- NaSnSb (P6₃mc), (10-10)-oriented surface, 3.7-Å-thick slab: GGA-PBEsol mean nearest-neighbour (NN) spacing 2.881 Å, vertical distance between the film's topmost and bottommost nuclei 4.277 Å, minimum nearest-neighbour distance 2.789 Å
- Al₂Ga₂SiO₈ (C2/m), Sn-on-Ga substitution (Sn_Ga), 1 out of 4: GGA-PBEsol (remark: doubtful: it includes the strain energy of another functional's geometry) substitution energy E_sub 3.4 eV